We ran DFT (PBEsol) on a 2-atom gold nucleus on the clean GaN(10-10) surface (most stable configuration found, no reaction with the surface) (remark: the same calculation in r2SCAN+rVV10 missed its lab check) and found that its cluster binding energy per atom vs. separated adatoms on the surface (positive = bound) is 0.71 eV, its reaction energy for cluster(N) → cluster(N−1) + isolated adatom, all adsorbed is 1.43 eV, its ΔE per atom relative to bulk metal is 0.91 eV and its cluster binding energy per atom with respect to atoms in vacuum (> 0 if bound) is 2.83 eV. When a Ga atom (bonded to 6 O at 1.89 to 2.16 Å) in a-InGaZnO4 model prepared by cooling at 270 K/ps (defect-free, melt-quenched sample 8) is calculated with LAK on r²SCAN geometries (remark: such values missed their lab check; a learned potential made the glass), the ⁷¹Ga quadrupolar coupling constant C_Q is -7.3 MHz. We ran r²SCAN on r²SCAN+rVV10 geometries on an O atom (in C6H18N3O3Sn; bonded to 2 O) of the adsorbed product of the step O-Sn(NMe2)3* + O3 → O-Sn(NMe2)2(NMeCH2-OOOH)* (earlier: Sn(NMe2)4 binds at O-H and loses NMe2 as HNMe2) on α-cristobalite SiO2(101) with 4.9 single silanols per nm² (coverage 0.61 per nm²) (remark: the product may have lower forms; less sure, as electrons probably drifted into a level that the hole pulls down) and found that its O Bader charge (core-hole state, incl. hole charge) is 0.00 e and its extra electrons in the adsorbate's Bader volumes with the core hole relative to the ground state (overestimate of charge transfer) is 0.10. When a single H substituting for one O in amorphous Ga–Zn oxide of composition Ga:Zn = 1:1 is calculated with hybrid DFT (HSE06) (remark: a learned potential made the glass; not checked against measurements), the spread (1σ) over sites in the reaction energy per H of H2 gas filling the vacancy, with charge 0 empty and +1 filled and the Fermi energy at the CBM is 0.28 eV and the spread (1σ) over sites in the reaction energy per H of H2 gas filling the vacancy, with charge +2 empty and +1 filled and the Fermi energy at the CBM is 0.56 eV. We ran r²SCAN with HSE06 band edges on the point defect C(i) in hexagonal GeO2 (remark: a lower state may be missing; the host's gap may be too narrow) and found that its charge-state transition level (2+/0) referenced to the VBM is 2.73 eV and its charge-state transition level (2+/0) under the CBM is 2.75 eV. When the reaction W(CO)6 → W(CO)5* + CO on a-Si3N4 with an areal density of 4.3 per nm² for NH2 and 4.3 per nm² for NH (1.16 nm² periodic slab model) is calculated with rev-vdW-DF2//r²SCAN+rVV10 (remark: not checked against measurements; its edge-sharing tetrahedra may be unusually reactive; one patch of a glass that a learned potential made; the slab has a lower form), the final-state energy with products adsorbed, relative to reactants at infinite separation is -0.18 eV, the reaction energy including product desorption, relative to the separated reactants is 0.12 eV and the energy cost of desorbing the volatile by-product is 0.30 eV. When diffusion of the pair of substitutional As and a vacancy on Si sites along the Σ5 (210)[001] symmetric tilt grain boundary in diamond-cubic Si (charge state 0) is calculated with DD-PBE0 (remark: not checked against measurements), the barrier height for diffusive migration along [001] is 1.85 eV, the barrier height for diffusive migration along [1-20] is 1.85 eV, the lowest-direction migration energy relative to bulk is 0.74 eV and the migration barrier in the easiest direction minus the bulk's, plus the segregation energy is -0.42 eV. We ran ωB97M-V//PBE0-D3(BJ) on gaseous WHCl3 and found that its EBS − ET (broken-symmetry singlet vs triplet) is 34.2 kJ/mol. We ran r²SCAN+rVV10 on the reaction Al-O + H2S → Al-SH + H-O of one molecule with one Al-O bond in amorphous Al2O3 (at one 1.77 Å bond picked for a low transition state, with the attacked Al bonded to 4 O, and the leaving O to 3 Al at angles of 91° and 138° to the bond, at the transition state) (remark: a learned potential made the glass; other bonds change too; the attacked bond doesn't fully break) and found that its atoms-in-molecules (AIM) charge on the Al undergoing attack is 2.49 e, its AIM charge on the departing oxygen atom is -1.56 e, its net Bader charge on the reacting molecule's S is -0.55 e and its Bader charge q(H) of the transferred atom is 0.42 e. When MoO2Cl(ads) → MoO2(ads) + Cl(ads) on tetragonal MoSi2(110) (Mo/Si termination) is calculated with harmonic transition-state theory on optB88-vdW//rev-vdW-DF2 (remark: the same calculation in rev-vdW-DF2 missed its lab check on barriers; the barrier may be too low, as DFT didn't follow the whole path; the saddle is mainly another motion than the bond's breaking), the base-10 logarithm of the forward reaction rate constant in s⁻¹ at 200 °C is 4.6, the base-10 logarithm of the forward reaction rate constant in s⁻¹ at 300 °C is 6.0, the base-10 logarithm of the forward reaction rate constant in s⁻¹ at 400 °C is 7.0 and the base-10 logarithm of the per-site reverse rate constant in s⁻¹ at 300 °C and unit coverages is 5.6. When a surface Ir atom (bonded to 9 Ir, and to Cl of the adsorbate; 0.1 Å above the adsorbate-free surface's top heavy atom; one of 2 alike) beside intact adsorbed TiCl4 on clean Ir(111) (coverage 0.98 × 10¹⁴ cm⁻²) is calculated with r²SCAN+rVV10, the lower end of the Ir–Ir bond-length range is 2.70 angstrom, the maximum Ir–Ir bond length is 2.78 angstrom and the surface–adsorbate Ir–Cl bond length is 2.41 angstrom. When the reaction B-O + NH3 → B-NH2 + H-O of one molecule with one B-O bond in borosilicate glass (Si30B8O72 model, Si:B = 15:4) (one bond selected for low E_product, r = 1.37 Å, θ(B–O–B) = 130°, nearest neighbors of attacked B: 3 O, of leaving O: 2 B) is calculated with transition-state theory on r²SCAN+rVV10 (remark: not checked against measurements; the glass is a bond-switching model; no tunnelling or back reaction), the log10(A/s⁻¹) at 25 °C (ZPE term included in A) is 14.7, the log10(k/s⁻¹) at 400 °C, with the molecule already next to the bond is 3.4, the log10 of the reaction rate per bond in s⁻¹ at 400 °C, in equilibrium with the gas at 1 bar is 1.9, the log10(A/s⁻¹) at 400 °C (ZPE term included in A) is 13.8, the log10(k/s⁻¹) at 900 °C, with the molecule already next to the bond is 7.5 and the log10 of the reaction rate per bond in s⁻¹ at 900 °C, in equilibrium with the gas at 1 bar is 3.4.